Simulation summary

## diamond cubic elemental silicon, niobium on a lattice site (Nb_Si), charge 0, spin 1/2, about D2d symmetry, nucleus: Nb with 4 Si at 2.51 to 2.52 Å, part of the defect and with the most spin
r2SCAN on HSE06 geometries results
remark: transition-metal guests' couplings missed their lab check; much of the isotropic part may be the PAW potential's error; the PAW potential put a test molecule's isotropic part far off; the orbital term is left out, and may be large; in a test radical the isotropic part was over 25% off the all-electron value
⁹³Nb Fermi contact hyperfine coupling a_iso: -0.58 MHz

## OH-terminated α-cristobalite SiO2(101) bearing 4.9 single Si–OH groups per square nanometer, N atom (in C9H24HfN3O3; bonded to 2 C and Hf; one of 3 alike) of the adsorbed product of the step O-Hf(NEtMe)3* + O3 → O-Hf(NEtMe)2(NMeCHMe-OOOH)* (earlier: Hf(NEtMe)4 binds at O-H and loses NEtMe as HNEtMe), at a coverage of 0.61/nm²
r2SCAN on r2SCAN+rVV10 geometries results
remark: the product may have lower forms
ground-state q_Bader(N): -1.29 e
Bader charge of N with the core hole (hole charge included): -1.20 e
change in adsorbate Bader electron population from the ground state to the core-hole state (overestimates electron transfer): 0.11
full span of initial-state N 1s XPS shifts within the set of like atoms (highest − lowest): 0.37 eV